Calculated properties

According to r2SCAN+rVV10, monoclinic B4C (Cm, no. 8) (partner: Ag(001)) has a work of adhesion to Ag(001) by r2SCAN+rVV10 of 1.82 J/m², a wetting ratio with Ag(001) by r2SCAN+rVV10 of 0.71 and an energy of the interface with Ag(001) by r2SCAN+rVV10 of 3.49 J/m².
At the r2SCAN+rVV10 level, FeCo(110) (Pm-3m) on BaZrO3(110) (Pm-3m), coincidence cell 2 (remark: this method failed a lab check: work of separation) shows a work of separation of 1.62 J/m².
At the r2SCAN+rVV10 with HSE06 band edges level, BN(0001) (P63/mmc)/AuI(001) (P42/ncm) shows a valence offset (film less substrate) of -1.71 eV and a conduction offset (film less substrate) of 1.71 eV.
According to r2SCAN+rVV10 with HSE06 band edges, KBr(100) (Fm-3m)/AgYTe2(100) (P-421m) has a valence offset (film less substrate) of -0.861 eV and a conduction offset (film less substrate) of 3.22 eV.
According to r2SCAN+rVV10, Fm-3m LiBr(110) on F-43m ErNiSb(110) has a work of separation of 0.585 J/m², a shortest distance across of 2.53 Å and an interface dipole of -0.611 eV.
At the r2SCAN+rVV10 level, RbI(100) (Fm-3m) on Sr3BiN(100) (Pm-3m) shows a work of separation of 0.410 J/m², a shortest distance across of 2.90 Å and an interface dipole of -0.535 eV.
According to r2SCAN meta-GGA, hexagonal C4Nb10P7SnTa2 (P-6m2, no. 187) has a density of 7.84 g/cm³, an energy above competing phases of 24 meV/atom, a cohesive energy of 6.63 eV/atom and a states at Fermi level of 0.31 per eV per atom.
According to dielectric-dependent PBE0, the 4H-SiC–a-Sc0.7Y0.3O0.91N0.39 interface (remark: a learned potential made the glass) has a computed insulator gap of 4.03 eV.